Task: estimate the DFT-r2SCAN result for SrFeO2F (Imma).
Answer: magnetic moment 0.00 μB/atom

Task: estimate the DFT-r2SCAN result for CaMn3Ge4O12 (Im-3).
Answer: magnetic moment 0.00 μB/atom

Q: What does DFT-r2SCAN give for VReRuGe (F-43m)?
A: The magnetic moment is 0.00 μB/atom.

Task: estimate the DFT-r2SCAN result for MgTi2TaN5 (Cm).
Answer: magnetic moment 0.00 μB/atom

Q: What does DFT-r2SCAN give for ScNiGa (P-62m)?
A: The magnetic moment is 0.00 μB/atom.

Task: estimate the r2SCAN+rVV10 result for Rb6OI2 (Fm-3m).
Answer: magnetic moment 0.00 μB/atom

Q: What does DFT-PBE give for BaLaSc2O5 (P4/mmm)?
A: The magnetic moment is 0.00 μB/atom.

Q: What does r2SCAN+rVV10 give for BaPb2(PF6)F5 (Cmmm)?
A: The magnetic moment is 0.00 μB/atom.